{"compound": "BTe", "space_group": "C2/m", "method": "HSE06", "volume [Å³/atom]": 23.5}
{"compound": "LiPbB₅O₁₀", "space_group": "P2₁/c", "method": "r2SCAN", "volume [Å³/atom]": 9.0}
{"compound": "palladium zirconium nitride (Pd₈Zr₁₂N₉)", "space_group": "R-3", "method": "r2SCAN", "volume [Å³/atom]": 14.0}
{"compound": "ZnSiS3", "space_group": "C2/m", "method": "HSE06", "volume [Å³/atom]": 23.6}
{"compound": "KSr7Ir4Ta4O24", "space_group": "R3", "method": "r2SCAN", "volume [Å³/atom]": 12.6}
{"compound": "gold gallium oxide (AuGaO₂)", "space_group": "I-4m2", "method": "r2SCAN", "volume [Å³/atom]": 14.7}
{"compound": "lanthanum rhodium telluride (La₃RhTe₃)", "space_group": "I4₁32", "method": "r²SCAN+rVV10", "volume [Å³/atom]": 34.8}
{"compound": "cesium lanthanum telluride (CsLaTe₂)", "space_group": "C2/m", "method": "r²SCAN+rVV10", "volume [Å³/atom]": 42.6}